First-principles data

With r2SCAN+D4, we obtain for ordered Rb₀.₂K₀.₈F(100) surface [No. 12] (t_film = 11.0 Å) a surface energy σ of 0.65 J m-2. Calculations on the (100) surface of Ru3Al2B2 [Cmmm] (7.6 Å film) with vdW-DF3-opt2 (remark: doubtful: it includes the strain energy of another functional's geometry) yield a surface energy σ of 2.93 J m-2. Calculations on CsFeGaF₆(112̄0) surface [No. 149] (t_film = 8.1 Å) with DFT (LDA) (remark: doubtful: it includes the strain energy of another functional's geometry) yield a surface energy σ of 0.56 J m-2. With hybrid DFT (HSE06), we obtain for Pd₅Ge(110) surface [No. 12] (t_film = 4.4 Å) (remark: doubtful: it includes the strain energy of another functional's geometry) a surface energy σ of 1.32 J m-2. With r2SCAN+SOC, we obtain for Hf₂MoZn₂(100) surface [No. 65] (t_film = 7.3 Å) (remark: doubtful: it includes the strain energy of another functional's geometry) a surface energy σ of 2.03 J m-2. Calculations on NiZnAs(001) surface [No. 129] (t_film = 22.1 Å) with DFT (PBEsol) yield a surface energy σ of 1.00 J m-2. Calculations on Pd₆AuZn₂(010) surface [No. 69] (t_film = 10.9 Å) with DFT (PBEsol) yield a surface energy σ of 1.84 J m-2. With HSE12, we obtain for ZrTiSn(100) surface [No. 129] (t_film = 9.9 Å) (remark: doubtful: it includes the strain energy of another functional's geometry) a surface energy σ of 2.02 J m-2.